Computed values

GaGeMoO6 (P42nm, No. 102); r2SCAN+U; mean Bader basin volume (Ga) 6.9 Å³; mean Bader basin volume (Ge) 6.1 Å³; mean Bader basin volume (Mo) 9.3 Å³; mean Bader basin volume (O) 11.5 Å³
Au4Sr3Ge4 (Immm, No. 71); r²SCAN; mean Bader basin volume (Sr) 19.4 Å³; mean Bader basin volume (Au) 28.6 Å³; mean Bader basin volume (Ge) 22.3 Å³
AlInAuCa (C2/m, No. 12); r²SCAN; mean Bader basin volume (Ca) 14.1 Å³; mean Bader basin volume (Au) 32.1 Å³; mean Bader basin volume (In) 25.8 Å³; mean Bader basin volume (Al) 14.9 Å³
GaZnRuCo (I-4m2, No. 119); r²SCAN; mean Bader basin volume (Co) 11.8 Å³; mean Bader basin volume (Ru) 17.0 Å³; mean Bader basin volume (Zn) 11.1 Å³; mean Bader basin volume (Ga) 12.1 Å³
Zr3GeC (Cmcm); r²SCAN; mean Bader basin volume (Zr) 15.6 Å³; mean Bader basin volume (Ge) 25.7 Å³; mean Bader basin volume (C) 15.1 Å³
Cr2P3 (C2/m, No. 12); r²SCAN; mean Bader basin volume (Cr) 9.7 Å³; mean Bader basin volume (P) 17.8 Å³
AgCuLaSi2 (I-4m2, No. 119); r²SCAN; mean Bader basin volume (La) 21.2 Å³; mean Bader basin volume (Cu) 14.9 Å³; mean Bader basin volume (Ag) 19.0 Å³; mean Bader basin volume (Si) 18.6 Å³
AuCuBaP (P4/nmm, No. 129); r²SCAN; mean Bader basin volume (Ba) 25.9 Å³; mean Bader basin volume (Cu) 12.6 Å³; mean Bader basin volume (Au) 26.9 Å³; mean Bader basin volume (P) 24.1 Å³